According to rev-vdW-DF2, SiHMe3 adsorbed on bare TiN(111), ending in Ti (coverage 1.08 per nm², intact) (remark: the same calculation in r2SCAN+rVV10 missed its lab check; at best metastable, as a reacted form is lower in r2SCAN+rVV10) has an adsorption energy E_ads (negative = exothermic) of -1.05 eV.

At the CCSD(T)-corrected RPA+rSE//r2SCAN+rVV10 level, HF on mixed F/NH-terminated β-Si3N4(0001), 6.0 F and 6.0 NH per nm² (non-dissociative adsorption, θ = 0.67 nm⁻²) (remark: not checked against measurements) shows an adsorption energy E_ads (negative = exothermic) of -0.30 eV.

According to HSE06-D3//r2SCAN+rVV10, SiMe3Cl adsorbed on Si(100)-(2×1), with one H on each dimer atom (non-dissociative adsorption, θ = 0.85 nm⁻²) (remark: not checked against measurements) has an adsorption energy E_ads (negative = exothermic) of -0.41 eV.

According to ωB97M-V//r2SCAN+rVV10, HCHO(ads) on freestanding ML-MoS2 (non-dissociative adsorption, θ = 0.72 nm⁻²) (remark: not checked against measurements) has an adsorption energy E_ads (negative = exothermic) of -0.20 eV.